First-principles data

* hexagonal CaHgTl [No. 186]: r²SCAN density 9.13 g/cm³, energy above competing phases 7 meV/atom, states at Fermi level 0.40 per eV per atom
* hexagonal LiSr2Ni3 [No. 194], no spin: r²SCAN density 3.81 g/cm³, cohesive energy 3.18 eV/atom, states at Fermi level 0.915 per eV per atom